| compound | space group | system | theory | remark | result |
|---|---|---|---|---|---|
| adsorbate-free monoclinic HfO2(001) surface after reconstruction | - | recoil ejection of Hf from the surface, kick 50° from the outward normal at a random open azimuth to the Hf atom, which has 5 Hf-O bonds to the surface and lies 0.92 Å below the highest atom, 1.06 nm² cell at 0 K, one trajectory after a recoil of 41.04 eV, the departing fragment being the kicked atoms with any ligands that hung on them, less any that have broken away | r²SCAN molecular dynamics | may be off, as the trajectory didn't conserve energy well | Δz_frag at t = 113.46 fs 3.52 angstrom; Δz_frag at t = 140.83 fs 4.00 angstrom; Δz_frag at t = 188.01 fs 4.50 angstrom; Δz_frag at t = 240.77 fs 5.00 angstrom |
| rhombohedral Bi2Se3 | - | K(Bi) | r²SCAN+rVV10 | - | Q_Bader(K), q = 0 0.79 e; Q_Bader(K), q = -2 0.76 e |
| 4H-SiC | - | Ti(Si)–O(i) complex, 4H structure, net charge +1, Cs-symmetric geometry | r²SCAN | - | O–C bond length at the defect 1.372 angstrom; net μ_spin 1 Bohr magnetons |
| (0001)-oriented β-Si3N4 covered by NH2 and NH species at respective areal densities of 6.0 and 6.0 per nm² | - | etch step (*N)2(*NH)Ti(NH2) + HF(g) + H2O(g) → (*N)2(*NH)TiF + H2O(g) + NH3(g) (HF replacing NH2, with H2O as the proton's relay; Ti in place of the reacting Si atom), 1.50 nm² surface cell | RPBE//r²SCAN+rVV10 | r2SCAN+rVV10 missed its lab check on barriers; a higher saddle may lie on the way | reverse barrier height measured from the adsorbed product state 0.92 eV; ΔE_overall (maximum of later-state minus earlier-state energy, incl. desorption) 0.27 eV |
| monoclinic ZrO2 | P21/c | N on O's site next to Nb on Zr's site, charge +1, spin 1/2, on the O site with 3 Zr at a mean 2.09 Å, about C1 symmetry, nucleus: O with 3 Zr at 2.06 to 2.15 Å, 2.82 Å from the atom with the most spin | HSE | this charge is never the stable one | isotropic ¹⁷O HFCC -5.14 MHz; axial component of the ¹⁷O hyperfine tensor, (A∥ − A_iso)/2 -3.72 MHz; ¹⁷O quadrupolar coupling constant CQ 0.58 MHz; η 0.86; ∫(ρ↑ − ρ↓) dV over the atom's Voronoi cell 0.021 electrons; atomic s spin population ρs (PAW sphere) 0.001 electrons |
| Zn on the Sc sublattice at the Σ5 (310)[001] symmetric tilt GB of Cu3Au-type Al3Sc | - | one solute per 1.06 nm² of boundary area | RPBE | not checked against measurements | solute-induced change in the work of separation per solute atom in the Rice-Wang model, lowest-energy site on either fracture surface (negative = embrittling) -0.51 eV |
| gas-phase dissociative ionization e⁻ + SnCl2(OiPr) → SnCl2 + OiPr⁺ (rearranged) + 2 e⁻ | - | - | CCSD(T)//ωB97X-D3(BJ) | not checked against measurements | thermodynamic energy threshold E_thr at 0 K 7.15 eV |
| parallel bilayer of CdI2-type ZnBr2 on PtSe2 midway between AbC AbC and AbC BcA stacking | - | stacking listed bottom to top, anions in uppercase, layers strained to a common in-plane lattice constant | optB86b-vdW | not checked against measurements; sensitive to the choice of valence shells | relative stacking energy (AbC AbC taken as zero) 14.07 meV per unit cell; spacing of the atomic planes bounding the van der Waals gap 3.261 angstrom |
| SiO2(101) (α-cristobalite, single SiOH: 4.9 nm⁻²) | - | intact adsorbed SiMe3(NH2), surface coverage 0.61 nm⁻² | r²SCAN on r²SCAN+rVV10 geometries | - | vacuum level with the adsorbate relative to that of the adsorbate-free surface -0.40 eV |
| hydroxylated α-Al2O3(0001) (15.3 bridging OH/nm²) | - | Ta atom (in Br5Ta; bonded to 5 Br, and to O of the surface) of reacted TaBr5 (turned into Br5HOTa (with OH from the slab, with no bond to the surface)), surface coverage 0.73 nm⁻² | r²SCAN on r²SCAN+rVV10 geometries | other products may be lower; less sure, as electrons probably drifted into a level that the hole pulls down | final-state partial charge on Ta from Bader analysis, including the charge of the core hole 2.06 e; number of electrons gained by the adsorbate on core-hole formation from Bader analysis, which overestimates the charge transfer 0.31 |
| Pd(001)/PbTiO3(001)/SrRuO3(001) capacitor, listed top to bottom, with SrO-ended SrRuO3 and tetragonal P4mm PbTiO3, in short circuit | - | 17 cation layers ending in TiO2, cubic perovskite SrRuO3 and fcc Pd coherently strained to the film, ideal abrupt interfaces, single-domain, P ↓ | r²SCAN+rVV10 | the same calculation in HSE06 missed its lab check; carriers spilled into the film in r2SCAN+rVV10, so barriers and fields reflect a pinned band edge, not the interface | conduction-band offset from the electrode Fermi level (P away from the interface) 0.96 eV; EC − EF at the interface that the polarisation points towards -0.36 eV; hole barrier height for polarization directed away from the interface 1.02 eV; depth of the valence-band maximum below the electrode Fermi level (P toward the interface) 2.34 eV |
| nitrogen vacancy near the SiO2/GaN(1-100) interface | - | 6.2 Å from interface 1 on the GaN side, site with 4 Ga neighbors | TASK | one site in one model; a metastable level in HSE06; the same calculation in HSE06 missed its lab check | trap energy ET − EV for the +3/+2 transition, with respect to the GaN valence band 0.06 eV |
| one Hf-for-Si substitution 0.4 Å deep in ZrSi2(021) with Si termination | - | axes c < a < b | r²SCAN+rVV10 on rescaled rev-vdW-DF2 geometries | the same calculation in rev-vdW-DF2 missed its lab check on pure metals | reaction energy ΔE for host + Hf(s) → Hf-substituted host + Si(s) 1.71 eV; solute segregation energy (zero at the corresponding site 5.3 Å deep, negative where this site is more stable) -0.62 eV |
| diffusion of the pair of substitutional Al and a vacancy on Ta sites along the (11-21) twin boundary in WC-type TaN | - | - | RPBE | not checked against measurements | migration barrier Em, [1-100] direction 2.84 eV; migration barrier Em, [11-2-6] direction 2.84 eV |
| isolated Ir adatom on strained Au(111) (in-plane εxx = εyy = −3%) | - | - | GGA-PBEsol | the same calculation in r2SCAN+rVV10 missed its lab check on metal adatoms; functionals disagree on its spin | adsorption energy referenced to the isolated gas-phase atom (negative if bound) -4.239 eV |
| wurtzite AlN | P63mc | Ta on Al's site, charge 0, spin 1, about C3v symmetry, nucleus: Ta with 5 N at 2.04 to 2.65 Å, part of the defect and with the most spin | HSE | transition-metal guests' couplings missed their lab check; much of the isotropic part may be the PAW potential's error; the PAW potential made test molecules' isotropic parts too large; the orbital term is left out, and may be large; the isotropic part lacks core polarization; in a test radical the isotropic part was over 25% off the all-electron value | A_iso(¹⁸¹Ta) -318 MHz |
| Si vacancy near the interface of Al2O3 on the (0001) face of 4H-SiC | - | 3.3 Å into 4H-SiC from interface 1 (Si face, (0001), 4H-SiC/Al2O3), site bonded to 4 C | HSE | one site in one model; the defect moves or rebonds away from this site; this method missed its lab check | (+1/-1) charge transition level above the VBM of amorphous Al2O3 3.65 eV; E_CBM(a-Al2O3) − ε(+1/-1) 1.78 eV |
| amorphous phase of In-Ga-Zn-O with 3:2:1 cation stoichiometry | - | In atom (bonded to 6 O at 2.06 to 2.29 Å), defect-free, melt-quenched sample 7 | r²SCAN | such values missed their lab check, which had only other elements; a learned potential made the glass | ¹¹⁵In C_Q -173 MHz; quadrupole asymmetry parameter η 0.08 |
| reaction Pt(CH2CHCH2)2* → Pt(CH2CHCH2)* + CH2CHCH2* on Si-terminated PtSi(011) (axes b < a < c) precovered with 5.7 I per nm² | - | surface cell area 1.58 nm² | rev-vdW-DF2 | this method missed its lab check on clean surfaces' barriers; the surface itself rearranges; the layer rearranges into a higher form than its reference, and a lower one may exist; an adsorbed state may be short-lived | energy barrier for the surface reaction from the adsorbed initial state 0.27 eV |
| amorphous phase of In-Ga-Zn-O with 1:2:1 cation stoichiometry | - | O atom (bonded to 2 In, 1 Ga and 1 Zn; 3.12 Å from the defect) at an O vacancy (charge 0; the missing O was bonded to 2 Ga and 1 Zn; nearest metals Zn at 1.6 Å, Ga at 1.7 Å, Ga at 2.3 Å, Ga at 2.8 Å and Zn at 3.7 Å) | LAK on r²SCAN geometries | such values missed their lab check; a learned potential made the glass | ¹⁷O NMR quadrupolar coupling parameter C_Q 1.68 MHz |
| ZnS | F-43m | P on S's site at the Zn core of the 30° Shockley partial, Burgers vector 1/6⟨112⟩, line along ⟨110⟩, glide plane (111), core structure: glide set, unreconstructed, one defect per 15.2 Å of line | r²SCAN | - | d_min(P–X) in bulk, X = any neighboring atom, charge state -1 2.26 angstrom; Löwdin partial charge of P in the bulk for the -1 charge state -1.49 e |
| HfZrO4 | Pc | Sc(Hf), polar orthorhombic phase, Hf and Zr in alternate (001) planes, charge +1, spin 1, about C1 symmetry, nucleus: Hf with 7 O at 2.02 to 2.25 Å, 2.25 Å from the atom with the most spin | PBEsol on HSE06 geometries | a lower, rearranged state exists | ∫(ρ↑ − ρ↓) dV over the atom's Voronoi cell -0.010 electrons |
| amorphous indium zinc oxide with an atomic In:Zn ratio of 1:2 | - | O atom (neighbours Zn at 1.93 Å (which has 4 O), Zn at 2.02 Å (4 O), In at 2.18 Å (6 O), In at 2.29 Å (4 O); 3.2 Å from the defect) at an O vacancy holding one H (charge -1; as H on metal; the missing O was bonded to 2 In and 2 Zn; nearest metals Zn at 1.9 Å, In at 2.1 Å, In at 2.3 Å, Zn at 2.7 Å and Zn at 3.2 Å) | LAK ΔSCF on r²SCAN geometries | not checked against measurements; a learned potential made the glass; it may ionize in a larger cell; metals trap two of the electrons, and in HSE06 such forms are almost never as stable as charge +1; without the cell's charged background, about 0.2 eV higher per unit of positive charge | core-electron binding energy shift ΔCEBE of O 1s from the O mean in the defect-free film -0.57 eV |
| hexagonal La2O3 | P-3m1 | Hf(La)–V(O) complex, charge -2, spin 3/2, on the O site with 4 La at a mean 2.39 Å, about C3v symmetry, nucleus: O with 4 La at 2.35 to 2.48 Å, 5.89 Å from the atom with the most spin | HSE | the ground state is unsure | isotropic ¹⁷O HFCC -2.24 MHz; axial component of the ¹⁷O hyperfine tensor, (A∥ − A_iso)/2 -0.23 MHz; ¹⁷O quadrupolar coupling constant CQ -0.68 MHz; η 0.00; ∫(ρ↑ − ρ↓) dV over the atom's Voronoi cell 0.007 electrons; atomic s spin population ρs (PAW sphere) 0.001 electrons |